Calculated properties

HSE06 hybrid DFT predicts that Tl2CaC2O6 (R-3m, #166) has a calculated bandgap energy of 4.94 eV.
r2SCAN meta-GGA predicts that CaKP (P63/mmc, #194) has a calculated bandgap energy of 1.37 eV.
r2SCAN meta-GGA predicts that Y2LuGe2 (P4/mbm, #127) has a calculated bandgap energy of 0.00 eV.
HSE06 hybrid DFT predicts that W2LuLiO8 (I-4, #82) has a calculated bandgap energy of 5.21 eV.
HSE06 hybrid DFT gives trirutile WCr2O6 a calculated bandgap energy of 2.83 eV.
HSE06 hybrid DFT predicts that FeCoP3Se (P-1) has a calculated bandgap energy of 0.69 eV.
HSE06 hybrid DFT gives Li2Cs3F5 (I213, #199) a calculated bandgap energy of 7.71 eV.
r2SCAN meta-GGA predicts that Ni4MnTh (Cmmm, #65) has a calculated bandgap energy of 0.00 eV.